Calculations on an In atom (bonded to 5 O and 1 H; to 6 O without the defect; 1.97 Å from the defect) at an O vacancy holding one H (charge -1; as H on metal; the missing O was bonded to 3 In and 1 Zn; nearest metals In at 1.7 Å, Zn at 2.0 Å, In at 2.5 Å, In at 2.7 Å and In at 2.8 Å) in amorphous InGaZnO4 of low density (5.53 g/cm³) with LAK on r2SCAN geometries (remark: such values missed their lab check, which had only other elements; a learned potential made the glass; it may ionize in a larger cell; metals trap two of the electrons, and in HSE06 such forms are almost never as stable as charge +1) yield a quadrupole coupling C_Q of ¹¹⁵In of -163 MHz.